First-principles data

HSE06 hybrid DFT run on ordered Mg0.4Cd0.2Hg0.4Te (#5) finished: relative energy vs. C222 ordering = -0.201 meV per atom
HSE06 hybrid DFT run on Lu2Co3NiSi4 (Ibam), Ibam order with 25% unlike pairs (remark: doubtful: it includes the strain energy of another functional's geometry) finished: relative energy vs. C222 ordering = -15.38 meV per atom